Computed values

With HSE, we obtain for a Ta-for-Si substitution (Ta_Si) in 4H-silicon carbide (4H polytype, charge 0, spin 1/2, on the quasi-cubic site of Si, about C1 symmetry, nucleus: Si with 4 C at 1.85 to 1.89 Å, 3.15 Å from the atom with the most spin, mean of 2 alike) (remark: not fully relaxed) a ∫(ρ↑ − ρ↓) dV over the atom's Voronoi cell of 0.017 electrons, a net s-electron spin within the atom's projector augmented-wave sphere of 0.006 electrons and a site-projected net spin of p character (PAW sphere) of 0.007 electrons.

With PBE0-D3(BJ)/SMD//B3LYP-D4, we obtain for the breaking of the germanium-germanium bond in Ge(GeH3)(OH)2-GeH3 (a molecular model of germanium) by the OH⁻ ion in water (6 extra explicit H2O, [etchant] = 1 M, associative pathway) (remark: this method missed its lab check; the change with temperature is unreliable; ωB97M-V's barriers for Ge and SiGe are far above those from measured etch rates) a log₁₀(k_TST/s⁻¹) per bond (80 °C, [etchant] = 1 M) of 2.0.